DFT results

[DFT (PBEsol)] Sn4SbSe7 in Cm: modulus of rigidity (G) = 15 GPa, elastic modulus = 40 GPa
[G0W0@r2SCAN] Zn2TaN3 in Cmc21: theoretical difference between the direct and fundamental G0W0 band gaps without excitonic effects = 0.08 eV
[phonons at Γ and the response to a field (r2SCAN+rVV10)] chalcopyrite copper aluminum ditelluride, temperature: 600, bands: hse06, carriers: holes, doping: 19: ε_static as supplied to AMSET = 10.1, effective POP energy = 36 meV
[r2SCAN+rVV10] RuPtBe2 in Fm-3m: E_form = -0.51 eV per atom
[r2SCAN meta-GGA] Ag6ZnSn in Pmm2: modulus of rigidity (G) = 19 GPa, elastic modulus = 53 GPa
[derived from AMSET without the carriers' screening of phonons (r2SCAN's bands fitted to HSE06's, with spin-orbit coupling), and from the phonons' Boltzmann equation (r2SCAN)] W2SbAs3O12 in Pm: maximum n-type thermoelectric figure of merit at 900 K (κL scaled from 300 K) = 0.101
[perturbation theory (r2SCAN)] Na2CuAs in Cmcm: electronic relative permittivity εel provided to AMSET = 9.4
[r2SCAN+rVV10] CaBe2Ge2-type GdIr2Si2: V/N = 16.6 A^3/atom